First-principles data

NiCdSb4 [P21/c]; LDA (VWN); density of states within about 0.4 eV of the Fermi level: 0.559 states/eV per atom
C54 TiSi2, Ga_Si defect, 25% Ga substitution; LAK; density of states within about 0.4 eV of the Fermi level: 0.470 states/eV per atom
VN [Fm-3m]; DFT (r2SCAN); density of states within about 0.4 eV of the Fermi level: 0.805 states/eV per atom
Hf2Ta3Nb3C8 [Cm]; TPSS; density of states within about 0.4 eV of the Fermi level: 0.314 states/eV per atom
ZrNbF6 [Fm-3m], neutral Zr-on-Nb antisite, 32-atom cell; DFT (r2SCAN); density of states within about 0.4 eV of the Fermi level: 0.780 states/eV per atom
TaSiC2 [P3m1], As_C defect (next to 4 Ta), 1-in-16 replacement; DFT (LDA); density of states within about 0.4 eV of the Fermi level: 0.282 states/eV per atom
CaMgScGe2 [Cmmm]; DFT-PBE; density of states within about 0.4 eV of the Fermi level: 0.485 states/eV per atom
Nb5C2N3 [P-6m2], V_N^{0} defect (site 2 of 2), calculated in a cell of 40 atoms; DFT-PBEsol; density of states within about 0.4 eV of the Fermi level: 0.430 states/eV per atom
V2B3 [Cmcm]; DFT-PBE; density of states within about 0.4 eV of the Fermi level: 0.401 states/eV per atom
NbW3S4Se4 [Pm]; TPSS (remark: doubtful); density of states within about 0.4 eV of the Fermi level: 0.249 states/eV per atom
NaCl-type GaAs; DFT-PBE (remark: doubtful); density of states within about 0.4 eV of the Fermi level: 0.485 states/eV per atom
C15 Laves phase BaPd2; revTPSS; density of states within about 0.4 eV of the Fermi level: 0.303 states/eV per atom
Fe7CoNi6 [P4/mmm]; DFT-PBEsol; density of states within about 0.4 eV of the Fermi level: 0.959 states/eV per atom; spin polarisation near the Fermi level: -19.02 %; largest spin moment on one atom: 2.504 μB
V2NbC3 [P-3m1], W_V defect, 25% W substitution; rev-vdW-DF2; density of states within about 0.4 eV of the Fermi level: 0.492 states/eV per atom
IrCu2Al3 [Cmmm]; rSCAN; density of states within about 0.4 eV of the Fermi level: 0.234 states/eV per atom
ScTiN2 [P4/mmm]; DFT-PBE; density of states within about 0.4 eV of the Fermi level: 0.283 states/eV per atom